Calculated properties

GaS [P63mc] / PBE+D3(BJ) / calculated density: 3.892 g/cc / ⟨dNN⟩: 2.355 angstrom / cell parameter a: 3.607 angstrom / lattice parameter c: 30.83 angstrom / d_min(Ga–any atom): 2.355 angstrom; vs measured: GaS (hexagonal (lamellar), P63/mmc): density 3.86 g/cm³
ordered Ge0.25Si0.75 [P3m1], -1.2% equibiaxial strain in (0001) / DFT-PBE / volume: 20.8 A^3/atom